Simulation summary

NiPtFe (space group I4mm, no. 107), +1.6% isotropic strain within the (110) plane by AM05 => density of states within about 0.2 eV of the Fermi level 0.821 states/eV per atom, mean Fermi velocity 3.943 10⁵ m/s, spin polarisation near the Fermi level -50.52 %, largest spin moment on one atom 2.878 μB